| formula | system | theory | remark | result |
|---|---|---|---|---|
| non-crystalline InGaZnO4 | In atom (with a share of the trapped electrons; neighbours O at 2.16, 2.16, 2.21 and 2.28 Å; nearest metal In at 3.07 Å; 2.03 Å from the defect) at an O vacancy (charge 0; the missing O was bonded to 3 In and 1 Ga; nearest metals In at 1.8 Å, In at 2.0 Å, In at 2.2 Å, Ga at 2.4 Å and Ga at 3.3 Å) | HSE06 ΔSCF on r²SCAN geometries | not checked against measurements; a learned potential made the glass | In 3d core-level shift (CLS) from the mean In binding energy in the pristine film -0.39 eV |
| a-InGaZnO (In:Ga:Zn = 3:1:2) | In atom (with a share of the trapped electrons; neighbours O at 2.22, 2.30, 2.31 and 2.42 Å; nearest metal Ga at 2.57 Å; 2.07 Å from the defect) at an O vacancy holding one H (charge -1; as H on metal; the missing O was bonded to 2 In, 1 Ga and 1 Zn; nearest metals Ga at 1.9 Å, Zn at 1.9 Å, In at 2.1 Å, In at 2.3 Å and In at 3.7 Å) | r²SCAN ΔSCF | not checked against measurements; a learned potential made the glass; metals trap two of the electrons, and in HSE06 such forms are almost never as stable as charge +1; without the cell's charged background, about 0.2 eV higher per unit of positive charge | In 3d core-level shift (CLS) from the mean In binding energy in the pristine film 0.14 eV |
| non-crystalline In2O3 | In atom (neighbours O at 2.09, 2.12, 2.14, 2.22, 2.33 and 2.34 Å; nearest metal In at 3.37 Å; 2.57 Å from the defect) at interstitial H (charge +1; as a hydroxyl; nearest metals In at 2.5 Å, In at 2.6 Å, In at 2.7 Å, In at 2.8 Å and In at 3.0 Å) | r²SCAN ΔSCF | not checked against measurements; a learned potential made the glass; without the cell's charged background, about 0.2 eV higher per unit of positive charge | In 3d core-level shift (CLS) from the mean In binding energy in the pristine film -0.04 eV |
| a-InGaZnO (In:Ga:Zn = 10:1:1) | In atom (with a share of the trapped electrons; neighbours O at 2.11, 2.15, 2.16 and 2.16 Å; nearest metal In at 3.05 Å; 1.97 Å from the defect) at an O vacancy (charge 0; the missing O was bonded to 4 In; nearest metals In at 2.0 Å, In at 2.0 Å, In at 2.5 Å, In at 3.0 Å and Zn at 3.4 Å) | HSE06 ΔSCF on r²SCAN geometries | not checked against measurements; a learned potential made the glass; it may ionize in a larger cell | In 3d core-level shift (CLS) from the mean In binding energy in the pristine film -0.63 eV |
| amorphous In-Ga-Zn oxide (In:Ga:Zn = 2:1:1) | In atom (with a share of the trapped electrons; neighbours O at 2.12, 2.15, 2.18 and 2.29 Å; nearest metal Ga at 2.66 Å; 1.68 Å from the defect) at an O vacancy holding one H (charge -1; as H on metal; the missing O was bonded to 3 In and 1 Zn; nearest metals Ga at 1.6 Å, In at 1.7 Å, In at 2.4 Å, Zn at 3.0 Å and In at 3.6 Å) | r²SCAN ΔSCF | not checked against measurements; a learned potential made the glass; metals trap two of the electrons, and in HSE06 such forms are almost never as stable as charge +1; without the cell's charged background, about 0.2 eV higher per unit of positive charge | In 3d core-level shift (CLS) from the mean In binding energy in the pristine film -0.49 eV |
| a-InGaZnO (In:Ga:Zn = 4:1:1) | nearest metal to an H on metal at an O vacancy holding one H (charge +1) | r²SCAN ΔSCF | not checked against measurements; a learned potential made the glass; without the cell's charged background, about 0.2 eV higher per unit of positive charge; some sites include a lasting rearrangement of the glass | average In 3d binding energy shift for 8 sites occupied by In, with respect to the In average in the defect-free film 0.16 eV; minimum In 3d core-level binding-energy shift over 8 In sites (relative to the In mean in the defect-free film) -0.09 eV; In 3d BE shift vs. the defect-free film's In mean (highest of 8 sites occupied by In) 0.49 eV; average In 3d BE shift for the 5 sites with 4 O and 1 H nearest neighbors (vs. the In mean in the defect-free film) 0.15 eV; average In 3d BE shift for the 3 sites with 5 O and 1 H nearest neighbors (vs. the In mean in the defect-free film) 0.18 eV |
| a-HfO2 on a-In2O3 | In atom (bonded to 6 O at 2.11 to 2.26 Å; 0.3 Å into the amorphous HfO2 from the interface) in a stack | HSE06 ΔSCF | atoms' shifts narrowly missed their lab check; one small model of the interface; includes this model's interface dipole | ΔBE(In 3d) vs. the amorphous In2O3 interior mean 0.13 eV |
| amorphous In-Ga-Zn oxide (In:Ga:Zn = 5:1:3) | In atom (neighbours O at 2.04, 2.11, 2.18 and 2.28 Å; H at 1.84 Å; nearest metal Zn at 3.28 Å; 1.84 Å from the defect) at an O vacancy holding one H (charge +1; as H on metal; the missing O was bonded to 2 In, 1 Ga and 1 Zn; nearest metals In at 2.0 Å, In at 2.2 Å, Zn at 2.5 Å, Ga at 2.8 Å and Zn at 3.6 Å) | HSE06 ΔSCF on r²SCAN geometries | not checked against measurements; a learned potential made the glass; the structure isn't a minimum in HSE06; without the cell's charged background, about 0.2 eV higher per unit of positive charge | In 3d core-level shift (CLS) from the mean In binding energy in the pristine film 0.07 eV |